Calculated properties

- (111) face of bare iridium, ordered monolayer of the thiol C12H10S (R-SH → RS* + ½ H2, R = biphenyl-4-yl): r2SCAN+rVV10 on rev-vdW-DF2 geometries (remark: not checked against measurements; a thicker slab probably binds a little more strongly; a small difference, which magnifies errors) incremental reaction energy per added molecule (3.93 → 4.49 nm⁻², negative if exothermic) -1.0 eV, incremental reaction energy per added molecule (4.49 → 5.24 nm⁻², negative if exothermic) -1.5 eV
- (100)-oriented orthorhombic Hf0.5Zr0.5O2 on amorphous Al2O3, Al atom (bonded to 5 O at 1.79 to 1.86 Å; 2.4 Å from the defect's centre; 0.8 Å into the amorphous Al2O3 from the interface) at an O vacancy (charge +2; at the interface) in a stack: HSE06 (remark: one small model of the interface; the alloy is an ordered stand-in) net charge on Al from ground-state IAO population analysis 1.23 e